At the DFT-LDA level, Sr4Te3 (R-3m, No. 166) (under uniaxial strain of -0.8% in the [1-100] direction) shows a strain energy Es of 0.193 meV per atom and a uniaxial tensile stress (negative in compression) of -0.215 GPa.
According to MACE-MPA-0 (machine-learned potential), AlSnSb (P-3m1, No. 164) has a bulk modulus K of 44 GPa.
At the DFT (r2SCAN) level, VCu6In (P4/mmm) (remark: not the ground state) shows a formation energy from the elements of 0.1 eV atom⁻¹.
According to DFT (PBEsol), K2SBr3Cl3 (Fmm2) has an electron band mass of 0.38 m0.
According to hybrid DFT (HSE06), Ag2AlGaGeO6 (C2, No. 5) has a computed VBM–CBM gap of 2.7 eV.
According to PET-OMat-S (machine-learned potential), LaMn2Ge2N (Cmmm) has a bulk modulus K of 94 GPa.
According to MS-PBEl, Fe2MnPd (Fm-3m, No. 225) has a magnetization M of 2.4 μB per atom.
According to GLLB-SC, Mg2PbF6 (P-31m) (remark: doubtful) has a mh* (harmonic average over directions) of 1.487 m0.